DFT results

Compound & Space group & Case & Theory & Remark & Result \\
\hline
hexagonal La2O3 & P-3m1 & Hf on La's site next to Sr on La's site & PBE0 & - & (+/0) thermodynamic transition level above the valence band edge 1.15 eV; (0/−) thermodynamic transition level above the valence band edge 5.19 eV; (−/2−) thermodynamic transition level above the valence band edge 5.39 eV \\
CuAu-I ordered InGaAs$_{2}$ & P$\bar{4}$m2 & (H$_{i}$ + H$_{i}$) complex, chemically ordered alloy & HSE06 & - & binding energy E$_{b}$ for Fermi energy at the valence band edge (positive = bound) 0.17 eV; binding energy E$_{b}$ for Fermi energy at mid-gap (positive = bound) 0.80 eV; binding energy E$_{b}$ for Fermi energy at the conduction band edge (positive = bound) 1.42 eV; binding energy E$_{b}$ for neutral defects (positive = bound) 1.42 eV \\
BaLaCuTe$_{3}$ & Pnma & (101) slab, terminated by Cu over Te and Te, from the bulk band edges & HSE06 & - & E$_{vac}$ − E$_{VBM}$ 5.58 eV \\
CuGeAsS & R3m & (10-11) surface, ending in half a plane of Cu over S & r2SCAN & - & work function φ 4.95 eV \\
orthorhombic Y$_{2}$Mo$_{3}$O$_{12}$ & Pbcn & (100) slab, terminated by O over O and MoO & r2SCAN & - & offset of occupied surface levels above the VB edge 0.38 eV; mean in-plane tensile surface stress 0.5 N/m \\
Ca3Al2N4 & C2/c & (110) surface, ending in Ca over N, from the bulk band edges & HSE06 & - & EA -0.14 eV \\
Ca$_{3}$Cu$_{2}$Zn$_{2}$As$_{4}$ & P$\bar{3}$m1 & Zn$_{Cu}$ center, in the growth environment that most promotes this defect & r2SCAN with HSE06 band edges & - & formation energy for E$_{F}$ in the middle of the band gap 0.84 eV \\
Ca$_{5}$MgTe$_{6}$ & C2/m & V$_{Mg}$ center & r2SCAN+rVV10 with HSE06 band edges & - & unpaired electron count at charge -1 1; unpaired electron count at charge -2 0.00 \\
zinc-blende ZnSe & - & Zr$_{Zn}$ center & DD-RSH-CAM & further charges may be stable & emission FWHM at room temperature for hole capture in charge state +1 0.34 eV \\
BaCaCrF$_{7}$ & P2/c & (010) slab, terminated by a half-occupied layer of F over 2 F, from the bulk band edges & r2SCAN+U & - & E$_{vac}$ − E$_{VBM}$ 7.40 eV \\
LaCu$_{x}$Ga$_{1-x}$O$_{3}$ (x = 0.125) & R$\bar{3}$c & substitutionally disordered alloy & r2SCAN & - & mean Cu–O NN distance 1.98 Å; mean Ga–O NN distance 1.97 Å \\
ZrHSI & R3m & - & r2SCAN+rVV10 & - & nearest-neighbour Zr–H distance 2.11 Å; nearest-neighbour Zr–S distance 2.60 Å; nearest-neighbour H–I distance 2.89 Å \\
SrRuO3 & C2/m & (31-2) surface, ending in SrRuO3 over SrRuO3, from the bulk band edges & r2SCAN & - & E$_{vac}$ − E$_{VBM}$ 3.74 eV \\
Ba$_{4}$Sn$_{2}$O & P2$_{1}$/m & (010) slab, terminated by a half-occupied layer of Ba over Ba$_{2}$Sn$_{2}$O and 2 Ba & r2SCAN & - & γ$_{surf}$ 0.38 J/m2 \\
GeAt$_{4}$O$_{12}$ & P$\bar{1}$ & V$_{O}$ center, lattice site 2i, frac. coords [0.16, 0.24, 0.88] & HSE06 & further charges may be stable & (2+/0) thermodynamic transition level above the valence band edge 1.24 eV; (2+/0) thermodynamic transition level below the conduction band edge 2.06 eV \\
diamond-cubic Ge & Fd-3m & C on Ge's site next to In on Ge's site & r2SCAN & - & minimum energy found with respect to the nearest pair for charge -1 and defect–defect distance 4.01 Å 0.52 eV; minimum energy found with respect to the nearest pair for charge -1 and defect–defect distance 4.71 Å 0.67 eV; minimum energy found with respect to the nearest pair for charge -1 and defect–defect distance 5.68 Å 0.61 eV \\
NaY(PO$_{4}$)F & C2/m & V$_{O}$ center, lattice site 4i, frac. coords [0.24, 0, 0.99] & r2SCAN with HSE06 band edges & - & no-phonon line energy for electron trapping by the defect in charge state +2 4.02 eV; d$_{FC}$ (electron capture, initial charge state +2) 3.40 eV; average vibrational quantum for electron capture by a centre of charge +2 19 meV; Huang–Rhys factor (lower bound) for electron capture in the +2 charge state 175.4; classical electron capture barrier for charge state +2 0.03 eV \\
Ca$_{3}$B$_{2}$N$_{4}$ & Pnnm & O$_{N}$ center, Wyckoff position 4g (0.44, 0.73, 0), chemical potential limit giving the lowest defect formation energy & r2SCAN with HSE06 band edges & further charges may be stable & energy of formation for net charge +1 with the electron chemical potential at the VBM -1.19 eV; energy of formation for net charge -1 with the electron chemical potential at the VBM 5.12 eV \\
Zn$_{3}$BeTe$_{4}$ & I$\bar{4}$2m & Li$_{Be}$ center & HSE06 & - & (0/−) thermodynamic transition level above the valence band edge 0.07 eV; (0/−) thermodynamic transition level below the conduction band edge 2.72 eV \\
zinc-blende GaP & F$\bar{4}$3m & (S$_{P}$ + Zn$_{Ga}$) complex & HSE06 & - & binding energy E$_{b}$ for (S$_{P}$–Zn$_{Ga}$)$^{×}$ from S$_{P}^{•}$ + Zn$_{Ga}$′ (positive = bound) 0.63 eV \\
Ba2ZnBi2 & Ibam & K on Ba's site & HSE06 & - & (0/−) thermodynamic transition level above the valence band edge 0.01 eV; (0/−) thermodynamic transition level below the conduction band edge 0.54 eV \\
YV$_{2}$Al$_{20}$ & Fd$\bar{3}$m & (100) slab, terminated by Y (out of YAl$_{4}$) over 4 Al and, on the other side, terminated by 2 Al over 4 Al (out of YAl$_{4}$) and 2 Al & r2SCAN & - & γ$_{avg}$ 1.22 J/m2; mean direction-averaged surface stress (tensile positive) 2.6 N/m \\
Ba2WO3F4 & Cc & (010) surface, ending in BaO over F & r2SCAN & - & offset of occupied surface levels above the VB edge 0.36 eV; mean in-plane tensile surface stress 0.4 N/m \\
wurtzite GaN & - & (As$_{N}$ + B$_{Ga}$) complex & r2SCAN & - & minimum energy found with respect to the nearest pair for charge 0 and defect–defect distance 3.23 Å 1.46 eV; minimum energy found with respect to the nearest pair for charge 0 and defect–defect distance 3.73 Å 1.10 eV; minimum energy found with respect to the nearest pair for charge 0 and defect–defect distance 3.74 Å 0.99 eV; minimum energy found with respect to the nearest pair for charge 0 and defect–defect distance 4.54 Å 0.75 eV \\